DFT results

Task: estimate the rVV10 result for a Hg substitutional on Sb (Hg_Sb) in Sn2InSbTe5 (P2_1, #4) (substituted fraction x = 1/4).
Answer: substitution energy 0.88 eV

Q: What does DFT-PBEsol give for a Cl substitutional on C (Cl_C) (2-fold site) in dimagnesium tricarbide (P2_1/c, #14) (substituted fraction x = 1/18)?
A: The substitution energy is 4.49 eV.

Q: What does DFT-r2SCAN give for Sn substituting for Mg in MgAl2O4 spinel (Fd-3m) (1 in 8) (remark: doubtful: two programs disagree under PBEsol)?
A: The substitution energy is 6.77 eV.

Task: estimate the DFT-HSE06 result for a Ga substitutional on Sn (Ga_Sn) in La3Ir2PtSn3 (P31m, #157) (substituted fraction x = 1/9) (remark: doubtful: it includes the strain energy of another functional's geometry).
Answer: substitution energy 0.38 eV

Q: What does PET-OMat-S (machine-learned potential) give for an As substitutional on N (As_N) (next to 3 Ca, 2 Hf and 1 Zr) in Ca3HfZr2N6 (C2/m, #12) (substituted fraction x = 1/18)?
A: The substitution energy is 3.40 eV.

Q: What does r²SCAN+rVV10 give for a Rh substitutional on Lu (Rh_Lu) in C-type lutetium disilicate (substituted fraction x = 1/6)?
A: The substitution energy is 8.97 eV.

Task: estimate the DFT-PBEsol result for a N substitutional on O (N_O) (next to 2 Ir) in Ca2Ir2O7 (I4_1/amd, #141) (substituted fraction x = 1/28).
Answer: substitution energy 2.23 eV

Task: estimate the DFT-r2SCAN result for a Te substitutional on Br (Te_Br) in Rb2SeBr4 (I4/mmm, #139) (substituted fraction x = 1/16).
Answer: substitution energy 1.70 eV

Q: What does DFT-PBEsol give for a Cu substitutional on Ni (Cu_Ni) in HfNi2As2 (P-3m1, #164) (substituted fraction x = 1/12)?
A: The substitution energy is 0.52 eV.

Task: estimate the PET-OMat-S (machine-learned potential) result for a Nb substitutional on Hf (Nb_Hf) (next to 12 Al, 1 Hf and 3 Ti) in Hf3TiAl8 (R3m, #160) (substituted fraction x = 1/12).
Answer: substitution energy 0.50 eV

Q: What does DFT-PBEsol give for Ge substituting for In in Ti2Ir2Co2ZnIn (P-4m2) (1 in 4)?
A: The substitution energy is -0.82 eV.

Q: What does AM05 give for a Cd substitutional on Ga (Cd_Ga) (8-fold site) in SrLaGa2 (P-1, #2) (substituted fraction x = 1/16) (remark: doubtful: it includes the strain energy of another functional's geometry)?
A: The substitution energy is 0.71 eV.